Calculated properties

BaHfSe3 (#63), (001) facet, 13.0 Å slab / GGA-PBEsol / E_vac − E_VBM: 4.6 eV
AgIn2PSe2 (#119), (100) facet, 8.4 Å slab / r²SCAN / E_vac − E_VBM: 4.6 eV
scheelite-type LiBiF4, (001) facet, 5.6 Å slab / LDA / E_vac − E_VBM: 7.6 eV
Cs2Rb2HgBi2 (#166), (11-20) facet, 15.9 Å slab / HSE06 / E_vac − E_VBM: 3.0 eV
BeCdO2 (#122), (110) facet, 4.9 Å slab / r²SCAN / E_vac − E_VBM: 5.9 eV
KZnP (P63/mmc), (11-20) surface, 6.1 Å film / HISS / E_vac − E_VBM: 4.5 eV
MgBe2P2 (#164), (11-20) facet, 12.7 Å slab / SCAN / E_vac − E_VBM: 4.9 eV
ScInSnF6 (#143), two-dimensional crystal, 2-layer slab / r2SCAN+rVV10 (remark: doubtful) / E_vac − E_VBM: 7.1 eV
CaWO4 (#141), (100) facet, 3.7 Å slab / r2SCAN+rVV10 / E_vac − E_VBM: 7.8 eV
HgSe (Pnma), sheet, 3 layers / HISS / E_vac − E_VBM: 5.8 eV; vs experiment: HgSe (F-43m): ionisation energy 5.8 eV (photoelectric threshold)
ordered MoS0.5Se1.5 (#26), two-dimensional crystal, 1-layer / r²SCAN (remark: doubtful) / E_vac − E_VBM: 5.8 eV
AgInS2 (#31), (100) facet, 4.1 Å slab / BEEF-vdW / E_vac − E_VBM: 5.8 eV
ZnSe (#160), (11-20) facet, 8.0 Å slab / r²SCAN / E_vac − E_VBM: 6.1 eV; vs experiment: ZnSe (phase not stated): ionisation energy 6.82 eV (photothreshold)
CuBiO3, (001)-oriented film, ~13 Å thick, indexed on the ordered crystal's axes, outermost Bi replaced by P / r²SCAN / E_vac − E_VBM: 6.9 eV
GaBP2 (#156), (11-20) facet, 8.7 Å slab / GGA-PBEsol / E_vac − E_VBM: 5.2 eV
Rb2HOCl (P21/m), (010) surface, 8.8 Å film / TASK / E_vac − E_VBM: 4.9 eV